KNaThBr6 (potassium sodium thorium bromide) [P-31c] | r²SCAN+rVV10 | formation enthalpy -1.93 eV/atom
Ba8Rh2Pd [C2/m] | r²SCAN | electron count per formula unit in the interstitial region 0.82
CsFeScSe3 [Cmcm] | r²SCAN+rVV10 | electronic density of states at the Fermi level N(EF) 0.074 per eV per atom
intermetallic Ba3Pt2Bi7 [P2/m] | r²SCAN+rVV10 | per-atom electron population of the occupied Bi(6p) states 3.6 | Bi 6p-band center vs. EF (occupied states) -2.73 eV